r2SCAN meta-GGA gives double perovskite Ba₂CaTeO₆ a density of 6.03 g/cc, an energy relative to the most stable decomposition products of -104 meV per atom and an atomisation energy per atom of 5.18 eV/atom. In the lab, it shows a density of 6.04 g/cm³ (perovskite-type, X-ray density).
r2SCAN meta-GGA gives LiCuSbO₄ (P2/m) (remark: the magnetic order is undecided) a net magnetization of 0.1 Bohr magnetons per atom.
scattering in proportion to the density of states in r2SCAN with spin-orbit coupling gives CeCu₂P₂ (cerium copper phosphide) (P3̄m1) (temperature: 600) an undoped Seebeck coefficient at 600 K (scattering rate proportional to the DOS) of 262 μV K⁻¹.
HSE06 hybrid DFT predicts that BiZn2O2(PO4) (Pnma) has a calculated minimum direct band gap of 4.68 eV and a calculated band-gap energy (incl. SOC) of 4.22 eV.
r2SCAN+rVV10 gives BiSbSe2I2 (P21/m) an εs of 57.
DFT (PBEsol) predicts that YNbCo₂Ge₂Si₂ (Immm) has an E_form of -0.7 eV/atom.
r2SCAN meta-GGA gives LiCa3NbN4 (P-1) a calculated EP at the smallest direct gap of 0.53 eV.
harmonic phonons (r2SCAN+U, with PBEsol+U's Born charges) gives LiCo₂AlO₄ (lithium cobalt aluminum oxide) (Cmmm) (element: Li) a lowest ω_opt(Γ) (r2SCAN+U, < 0 if imaginary) of 155 1/cm, a highest Γ-point phonon frequency without LO-TO splitting (r2SCAN+U) of 617 1/cm, a minimum phonon frequency over cell-doubling q-points calculated with r2SCAN+U (negative values indicate imaginary modes) of 100 1/cm, a r2SCAN+U most negative phonon frequency (0 if no imaginary modes) of 0 1/cm, a maximum phonon frequency (r2SCAN+U) of 687 1/cm and a r²SCAN+U mean phonon frequency ⟨ω⟩ of 363 1/cm.
r2SCAN meta-GGA predicts that beta-strontium monouranate has a V/N of 15 Å^3/atom.
PBE0 predicts that aragonite-type lanthanum orthoborate has a bandgap calculated with the PBE0 hybrid functional of 7.45 eV.
r2SCAN meta-GGA gives iridarsenite (IrAs2) (P21/c) an E_form of -0.6 eV/atom.
r2SCAN meta-GGA gives KReN₂ (potassium rhenium nitride) (P6₃/mmc) an E_form of -0.3 eV/atom.